Calculated properties

crystal & space group & method & remark & result & measured \\
\hline
BaMoSbO$_6$ & P312 & r2SCAN+U & - & highest phonon frequency 702 cm-1; mean phonon frequency 354 cm-1; Debye temperature of the mean phonon frequency 680 K; widest phonon gap 46 cm-1; zero point energy 65.9 meV/atom; isochoric specific heat at 298 K 0.378 J/(g K) & - \\
Ni$_3$Te$_2$ & P2$_1$/m & r²SCAN & - & highest phonon frequency 243 cm-1; mean phonon frequency 144 cm-1; Debye temperature of the mean phonon frequency 276 K; widest phonon gap 0 cm-1; zero point energy 26.7 meV/atom; isochoric specific heat at 298 K 0.276 J/(g K) & - \\
Na$_2$GeTeO$_6$ & P$\bar{3}$1c & r²SCAN & - & highest phonon frequency 728 cm-1; highest longitudinal phonon frequency at gamma 728 cm-1; mean phonon frequency 385 cm-1; Debye temperature of the mean phonon frequency 738 K; widest phonon gap 53 cm-1; zero point energy 71.5 meV/atom & - \\
In$_2$AlN$_3$ & Cmc2$_1$ & r²SCAN & - & highest phonon frequency 753 cm-1; highest longitudinal phonon frequency at gamma 753 cm-1; mean phonon frequency 397 cm-1; Debye temperature of the mean phonon frequency 762 K; widest phonon gap 60 cm-1; zero point energy 73.9 meV/atom & - \\
Hf$_2$TiPt$_4$Sb$_4$ & I$\bar{4}$2m & r²SCAN & - & highest phonon frequency 262 cm-1; highest longitudinal phonon frequency at gamma 261 cm-1; mean phonon frequency 143 cm-1; Debye temperature of the mean phonon frequency 275 K; widest phonon gap 48 cm-1; zero point energy 26.6 meV/atom & - \\
CdS & P42/mnm & r2SCAN+rVV10 & - & highest phonon frequency 327 cm-1; highest longitudinal phonon frequency at gamma 320 cm-1; mean phonon frequency 172 cm-1; Debye temperature of the mean phonon frequency 330 K; widest phonon gap 21 cm-1; zero point energy 32.0 meV/atom & CdS (P63mc): Debye temperature 216 K (calorimetric, low-temperature limit, T = 0; Mn impurity present); CdS (wurtzite, P63mc): zone-centre LO phonon 305 cm⁻¹ (A1, approximate) \\
NaNbO$_2$ & P6$_3$/mmc & r²SCAN & - & highest phonon frequency 704 cm-1; highest longitudinal phonon frequency at gamma 704 cm-1; mean phonon frequency 365 cm-1; Debye temperature of the mean phonon frequency 700 K; widest phonon gap 63 cm-1; zero point energy 67.8 meV/atom & - \\
barium disulfide & I4/mcm & r2SCAN+rVV10 & - & highest phonon frequency 484 cm-1; mean phonon frequency 169 cm-1; Debye temperature of the mean phonon frequency 324 K; widest phonon gap 249 cm-1; zero point energy 31.4 meV/atom; isochoric specific heat at 298 K 0.345 J/(g K) & - \\
cubic hafnium(IV) nitride & - & r²SCAN & - & highest phonon frequency 714 cm-1; mean phonon frequency 362 cm-1; Debye temperature of the mean phonon frequency 695 K; widest phonon gap 87 cm-1; zero point energy 67.4 meV/atom; isochoric specific heat at 298 K 0.223 J/(g K) & - \\
V$_3$Rh & Pm$\bar{3}$n & r²SCAN & - & highest phonon frequency 339 cm-1; mean phonon frequency 219 cm-1; Debye temperature of the mean phonon frequency 420 K; widest phonon gap 0 cm-1; zero point energy 40.7 meV/atom; isochoric specific heat at 298 K 0.354 J/(g K) & - \\
LaEr3S6 & P21/m & r²SCAN & - & highest phonon frequency 349 cm-1; highest longitudinal phonon frequency at gamma 349 cm-1; mean phonon frequency 183 cm-1; Debye temperature of the mean phonon frequency 352 K; widest phonon gap 0 cm-1; zero point energy 34.1 meV/atom & - \\
Ba$_3$ZrSn$_2$O$_9$ & P$\bar{3}$m1 & r²SCAN & - & highest phonon frequency 775 cm-1; mean phonon frequency 294 cm-1; Debye temperature of the mean phonon frequency 564 K; widest phonon gap 94 cm-1; zero point energy 54.7 meV/atom; isochoric specific heat at 298 K 0.348 J/(g K) & - \\
RbTbS2 & R-3m & r2SCAN+rVV10 & - & highest phonon frequency 295 cm-1; highest longitudinal phonon frequency at gamma 295 cm-1; mean phonon frequency 159 cm-1; Debye temperature of the mean phonon frequency 305 K; widest phonon gap 30 cm-1; zero point energy 29.6 meV/atom & - \\
YHf$_3$N$_4$ & P6$_3$/mmc & r²SCAN & - & highest phonon frequency 538 cm-1; mean phonon frequency 317 cm-1; Debye temperature of the mean phonon frequency 609 K; widest phonon gap 178 cm-1; zero point energy 59.0 meV/atom; isochoric specific heat at 298 K 0.235 J/(g K) & - \\
ThIrGa & P$\bar{6}$2m & r²SCAN & - & highest phonon frequency 200 cm-1; mean phonon frequency 112 cm-1; Debye temperature of the mean phonon frequency 215 K; widest phonon gap 7 cm-1; zero point energy 20.8 meV/atom; isochoric specific heat at 298 K 0.147 J/(g K) & - \\
Ba$_2$Se$_3$S & P1 & r2SCAN+rVV10 & - & highest phonon frequency 369 cm-1; highest longitudinal phonon frequency at gamma 358 cm-1; mean phonon frequency 121 cm-1; Debye temperature of the mean phonon frequency 233 K; widest phonon gap 101 cm-1; zero point energy 22.6 meV/atom & - \\
CsRe(H3PO4)(HPO4)2 & P-1 & r²SCAN & - & highest phonon frequency 3351 cm-1; highest longitudinal phonon frequency at gamma 3351 cm-1; mean phonon frequency 736 cm-1; Debye temperature of the mean phonon frequency 1411 K; widest phonon gap 1375 cm-1; zero point energy 136.8 meV/atom & - \\
Eu(SCN)2 & C2/c & r²SCAN & - & highest phonon frequency 2108 cm-1; highest longitudinal phonon frequency at gamma 2108 cm-1; mean phonon frequency 449 cm-1; Debye temperature of the mean phonon frequency 862 K; widest phonon gap 1251 cm-1; zero point energy 83.5 meV/atom & - \\
SrV2O5 & Pmmn & r2SCAN+U & - & highest phonon frequency 1006 cm-1; highest longitudinal phonon frequency at gamma 1004 cm-1; mean phonon frequency 382 cm-1; Debye temperature of the mean phonon frequency 733 K; widest phonon gap 156 cm-1; zero point energy 71.1 meV/atom & - \\
K$_2$SrP$_4$O$_{12}$ & I$\bar{4}$ & r²SCAN & - & highest phonon frequency 1333 cm-1; highest longitudinal phonon frequency at gamma 1330 cm-1; mean phonon frequency 480 cm-1; Debye temperature of the mean phonon frequency 920 K; widest phonon gap 97 cm-1; zero point energy 89.2 meV/atom & - \\
NiTaO$_4$ & I4$_1$md & r2SCAN+U & - & highest phonon frequency 849 cm-1; mean phonon frequency 369 cm-1; Debye temperature of the mean phonon frequency 709 K; widest phonon gap 74 cm-1; zero point energy 68.7 meV/atom; isochoric specific heat at 298 K 0.372 J/(g K) & - \\
potassium hexafluorotechnetate(IV) & P$\bar{3}$m1 & r²SCAN & - & highest phonon frequency 632 cm-1; highest longitudinal phonon frequency at gamma 631 cm-1; mean phonon frequency 246 cm-1; Debye temperature of the mean phonon frequency 472 K; widest phonon gap 223 cm-1; zero point energy 45.7 meV/atom & - \\
α-NaFeO2-type SrHfN$_2$ & R$\bar{3}$m & r²SCAN & - & highest phonon frequency 618 cm-1; mean phonon frequency 292 cm-1; Debye temperature of the mean phonon frequency 561 K; widest phonon gap 0 cm-1; zero point energy 54.4 meV/atom; isochoric specific heat at 298 K 0.280 J/(g K) & - \\
stannite copper manganese tin selenide & I$\bar{4}$2m & r²SCAN & may be too low, without LO-TO splitting & highest phonon frequency 240 cm-1 & - \\
Cs2Co3S4 & Ibam & r²SCAN & - & highest phonon frequency 334 cm-1; highest longitudinal phonon frequency at gamma 334 cm-1; mean phonon frequency 173 cm-1; Debye temperature of the mean phonon frequency 332 K; widest phonon gap 46 cm-1; zero point energy 32.2 meV/atom & - \\
Sr$_3$B$_2$N$_4$ & Pm$\bar{3}$m & r²SCAN & - & highest phonon frequency 1795 cm-1; highest longitudinal phonon frequency at gamma 1764 cm-1; mean phonon frequency 421 cm-1; Debye temperature of the mean phonon frequency 808 K; widest phonon gap 602 cm-1; zero point energy 78.3 meV/atom & - \\
MnZrSe$_3$ & C2/m & r²SCAN & - & highest phonon frequency 258 cm-1; highest longitudinal phonon frequency at gamma 250 cm-1; mean phonon frequency 131 cm-1; Debye temperature of the mean phonon frequency 252 K; widest phonon gap 0 cm-1; zero point energy 24.4 meV/atom & - \\
CuAu2PS4 & P1 & r²SCAN & - & highest phonon frequency 525 cm-1; highest longitudinal phonon frequency at gamma 522 cm-1; mean phonon frequency 210 cm-1; Debye temperature of the mean phonon frequency 404 K; widest phonon gap 74 cm-1; zero point energy 39.1 meV/atom & - \\
copper germanium telluride & Imm2 & r2SCAN+rVV10 & - & highest phonon frequency 232 cm-1; mean phonon frequency 131 cm-1; Debye temperature of the mean phonon frequency 251 K; widest phonon gap 11 cm-1; zero point energy 24.3 meV/atom; isochoric specific heat at 298 K 0.247 J/(g K) & - \\
orthorhombic barium germanate & - & r²SCAN & - & highest phonon frequency 840 cm-1; highest longitudinal phonon frequency at gamma 840 cm-1; mean phonon frequency 331 cm-1; Debye temperature of the mean phonon frequency 635 K; widest phonon gap 109 cm-1; zero point energy 61.6 meV/atom & - \\
Ba$_2$ThS$_6$ & P4$_2$/nmc & r2SCAN+rVV10 & - & highest phonon frequency 502 cm-1; mean phonon frequency 173 cm-1; Debye temperature of the mean phonon frequency 331 K; widest phonon gap 127 cm-1; zero point energy 32.1 meV/atom; isochoric specific heat at 298 K 0.298 J/(g K) & - \\
CaCu$_4$Al$_8$ & I4/mmm & r²SCAN & - & highest phonon frequency 381 cm-1; mean phonon frequency 221 cm-1; Debye temperature of the mean phonon frequency 424 K; widest phonon gap 0 cm-1; zero point energy 41.1 meV/atom; isochoric specific heat at 298 K 0.573 J/(g K) & - \\